First-principles data

* ZnPd2In (Fm-3m): GAM formation energy per atom -0.6 eV/atom
* PdTa (R-3m): HSE06 formation energy per atom -0.2 eV/atom
* AsHfTi (P-62m): r2SCAN formation energy per atom -1.0 eV/atom
* Cd₃I₃Sb (Pm): SCAN (remark: doubtful: it includes the strain energy of another functional's geometry) formation energy per atom -0.6 eV/atom